Os2WNb5 (No. 166), (0001) face; r²SCAN; surface energy γ: 3.01 J m⁻²
MgIn5Nb6O24 (P-1); r²SCAN; volume per atom: 12.0 Å3/atom
Co2FeMn (No. 225), (110) face; r²SCAN; surface energy γ: 2.58 J m⁻²
Co21Si2C6 (Fm-3m); GGA-PBEsol; modulus of rigidity: 122 GPa; Young modulus: 322 GPa